Simulation summary

* Ni3Pd (Fm-3m), at 2 GPa: DFT (PBEsol) D(E) averaged from about 0.2 eV below to about 0.2 eV above EF 1.635 states/eV per atom, spin polarization around the Fermi energy -67.71 %, highest spin magnetic moment among all atomic sites 0.697 Bohr magnetons
* Li2CuAs (Fm-3m): r²SCAN+D3(BJ) D(E) averaged from about 0.2 eV below to about 0.2 eV above EF 0.271 states/eV per atom, average Fermi velocity 5.575 10⁵ m/s
* La2Au4AgPb (R-3m), in the unit cell of La2Au4AgGa: LDA (VWN) D(E) averaged from about 0.2 eV below to about 0.2 eV above EF 0.464 states/eV per atom
* NaTl-type LiCd (Fd-3m): r2SCAN meta-GGA D(E) averaged from about 0.2 eV below to about 0.2 eV above EF 0.315 states/eV per atom, average Fermi velocity 10.88 10⁵ m/s
* IrPt3Si4 (Pm): optB86b-vdW D(E) averaged from about 0.2 eV below to about 0.2 eV above EF 0.241 states/eV per atom
* Fe4Co3Mn (Im-3m): DFT-LDA D(E) averaged from about 0.2 eV below to about 0.2 eV above EF 1.032 states/eV per atom, spin polarization around the Fermi energy 0.47 %, highest spin magnetic moment among all atomic sites 2.426 Bohr magnetons
* CrFeCo3Cu3 (P-4m2): DFT (PBEsol) D(E) averaged from about 0.2 eV below to about 0.2 eV above EF 1.052 states/eV per atom, spin polarization around the Fermi energy 0.93 %, highest spin magnetic moment among all atomic sites 2.730 Bohr magnetons
* Zr2CN (R-3m), -2.25% [11-20] uniaxial strain, lateral dimensions fixed: DFT-LDA D(E) averaged from about 0.2 eV below to about 0.2 eV above EF 0.248 states/eV per atom, average Fermi velocity 8.311 10⁵ m/s
* Cd2SeTe (P4/nmm), started as P4/nmm: r²SCAN+rVV10 D(E) averaged from about 0.2 eV below to about 0.2 eV above EF 0.217 states/eV per atom
* Pt3SSe5 (P3m1), under biaxial strain of +1% in the (0001) plane: rev-vdW-DF2 D(E) averaged from about 0.2 eV below to about 0.2 eV above EF 0.225 states/eV per atom, elastic strain energy 2.326 meV/atom, mean in-plane stress σ∥ (positive = tensile) 1.738 GPa
* Sr2TiNbO6 (P4/mmm), under biaxial strain of -2% in the (001) plane: DFT (PBE) D(E) averaged from about 0.2 eV below to about 0.2 eV above EF 0.195 states/eV per atom, elastic strain energy 13.23 meV/atom, mean in-plane stress σ∥ (positive = tensile) -8.279 GPa
* WMoGe2Si2 (Cmmm): LAK D(E) averaged from about 0.2 eV below to about 0.2 eV above EF 0.080 states/eV per atom